First-principles data

ordered Cs0.5K0.5MgSb0.25P0.75 (I4mm), on the lattice of Cs2K2Mg4SbAs3 by r2SCAN (remark: without LO-TO splitting) → highest-frequency Γ mode without LO–TO splitting 329 cm^-1